DFT results

CH3CH(CH3)OH(a) → CH3CH(CH3)O(a) + H(a) on the Rh(111) facet
functional: r2SCAN+rVV10//rev-vdW-DF2
remark: the same calculation in rev-vdW-DF2 missed its lab check; the slab's lower magnetic state isn't used
Ea from the adsorbed reactant: 0.83 eV
transition-state energy referenced to the vapour-phase reactant: -0.20 eV

the reaction Mo(CH2CHCH2)Cp(CO)2* → Mo(CH2CHCH)Cp(CO)2* + H* on Mo(110)
functional: r2SCAN+rVV10//rev-vdW-DF2
remark: the same calculation in rev-vdW-DF2 missed its lab check; it probably has a faster way to split
Ea from the adsorbed reactant: 0.91 eV
transition-state energy referenced to the vapour-phase reactant: -4.83 eV

formation of MoF* and NH2* from Mo(NH2)F* on the Mo/N-terminated (001) facet of β-phase Mo2N
functional: optB88-vdW//rev-vdW-DF2
remark: the same calculation in rev-vdW-DF2 missed its lab check
Ea from the adsorbed reactant: 1.06 eV

CH3CH(CH3)CH3(a) → CH3C(CH3)CH3(a) + H(a) on the Ru(0001) facet
functional: rev-vdW-DF2
remark: this method missed its lab check
Ea from the adsorbed reactant: 0.79 eV
transition-state energy referenced to the vapour-phase reactant: 0.26 eV